crystal; space group; system; functional; M_tot per cell [μ_B]; largest single-site spin moment (m_max) [μ_B]
Al5AsSb4; I-4; neutral H interstitial, 40-atom cell; r2SCAN+D4; 1; 0.213
V2WO6; No. 136; In_W, 1 in 4; HISS; 13; 1.638